Computed values

- AuPt₉Rh₂ in P4/mmm, no. 123: r²SCAN volume 15.3 Å³/atom
- Ag₂RuBa₈ in C2/m, no. 12: r2SCAN+rVV10 volume 48.4 Å³/atom
- In₈SrLi₄ in I4/mmm, no. 139: r²SCAN volume 22.7 Å³/atom
- NiY₃ in Pnma, no. 62: r²SCAN volume 26.7 Å³/atom
- V₂AlGaO₆ in R3, no. 146: r2SCAN+U volume 9.7 Å³/atom
- In₃Rh₄Li in I4/mmm, no. 139: r²SCAN volume 15.6 Å³/atom
- Mg3NiPd2Ga3 in P-62m: r²SCAN volume 15.6 Å³/atom
- K3Mn2I2Cl5 in I4/mmm: r2SCAN+U+rVV10 volume 28.8 Å³/atom
- Y₃Li₄SbS₈ in R3̄m, no. 166: r²SCAN volume 20.5 Å³/atom
- ZnCa₂Sb₂ in Cmc2₁, no. 36: r2SCAN+rVV10 volume 27.7 Å³/atom
- In2SnTeO8 in Cmmm: r²SCAN volume 12.4 Å³/atom
- Ti₅MnN₆ in C2/m, no. 12: r²SCAN volume 9.6 Å³/atom